Simulation summary

NaTaTe2 (space group P21/m) / r2SCAN+rVV10 / lowest antisite pair formation energy: 3.49 eV
Ga8Ge (010) surface (space group Fmmm) / DFT (r2SCAN) / surface energy σ: 0.41 J/m2
CdPt (space group Pmma) / DFT (r2SCAN) / ρ_calc: 14.93 g/cc / energy above the convex hull of competing phases: 35 meV atom⁻¹ / E_coh: 3.74 eV atom⁻¹ / electronic density of states at the Fermi level N(E_F): 0.27 per eV per atom
FeGeIrRh (space group I-4m2) / DFT (r2SCAN) / ρ_calc: 12.90 g/cc / energy above the convex hull of competing phases: 87 meV atom⁻¹ / E_coh: 5.57 eV atom⁻¹ / electronic density of states at the Fermi level N(E_F): 0.26 per eV per atom
BaSi2O2N2 (space group Pbcn) / an estimate of Ce³⁺'s light (r2SCAN+U ΔSCF and a learned potential's force constants, scaled to measurement) / estimated Ce³⁺ 5d→4f emission energy: 3.11 eV
Sc4Sn3O12 (space group P-1) / hybrid DFT (HSE06) / theoretical minimum vertical gap between the valence and conduction bands: 4.97 eV / theoretical electronic band gap E_g with SOC included: 4.86 eV / ρ_calc: 5.51 g/cc / energy above the convex hull of competing phases: 34 meV atom⁻¹
NbO7PTi (space group P1) / DFT (r2SCAN) / E_form: -2.84 eV atom⁻¹
CaGa2Mg3Pt2 (space group P3m1) / DFT (r2SCAN) / magnetic moment per atom: 0.00 μB per atom
SrV4O8 (space group C2/m) / r2SCAN+U / G: 40 GPa / tensile modulus: 104 GPa
In3Ni (space group Pnma) / DFT (r2SCAN) / E_form: -0.10 eV atom⁻¹
AgSbO3 (space group Pnn2), element: Ag, temperature: 600, vacancies: 0 / PET-MAD corrected by r2SCAN, by classical dynamics / log₁₀ D*_Ag (600 K, perfect crystal, value or upper limit): -5.01 log₁₀ of cm²/s / log10 partial ionic conductivity of silver at 600 K with no defects introduced (DFT-corrected force-field MD, value or upper bound): -0.21 S/cm / E_a for Ag diffusion (perfect lattice, DFT-corrected MLIP-MD): 0.10 eV
double perovskite CuLa2O6Rh, neutral copper vacancy, Cu-rich / DFT (r2SCAN) / formation energy E_f: 1.98 eV